DFT results

compound & theory & valence offset (film less substrate) [eV] & conduction offset (film less substrate) [eV] \\
\hline
tetragonal Cu$_{2}$CdSnS$_{4}$(001) deposited on orthorhombic CaZrO$_{3}$(010) & r2SCAN+rVV10 with HSE06 band edges & 1.62 & -2.94 \\
trigonal GaPO$_{4}$(10-10) deposited on trigonal SiO$_{2}$(10-10), fit 3 & r2SCAN+rVV10 with HSE06 band edges & -1.06 & -2.21 \\